First-principles data

compound & space group & system & theory & A_iso(¹³C) [MHz] & anisotropic ¹³C HFC A_aniso (A∥ = A_iso + 2A_aniso) [MHz] & Voronoi spin population of the atom [electrons] \\
\hline
4H-SiC & P63mc & vanadium (V, which isn't a vacancy) on Si's site next to interstitial C, 4H polytype, charge +2, spin 1/2, on the quasi-cubic site of Si, about Cs symmetry, nucleus: C with 1 C at 1.46 Å, 3 Si at 1.91 to 2.17 Å and 1 V at 2.13 Å, 2.13 Å from the atom with the most spin & DD-PBE0 on HSE06 geometries & -9.17 & 6.87 & 0.064 \\